Nb2Cr2CN (space group P21/m), (010) surface, 9.1 Å film / GGA-PBEsol / surface energy: 3.34 J/m²
TaP (space group P6̄m2), (112̄0)-oriented surface, 9.9 Å thick layer / GGA-PBEsol / surface energy: 2.87 J/m²
InAlCTe (space group R3m), (11-20) surface, 7.1 Å film / PBE+D4 (remark: doubtful: it includes the strain energy of another functional's geometry) / surface energy: 0.52 J/m²
TiSi (space group Cmmm), (1 0 0)-oriented surface, 9.1 Å thick layer / SevenNet-l3i5 (machine-learned potential) / surface energy: 1.39 J/m²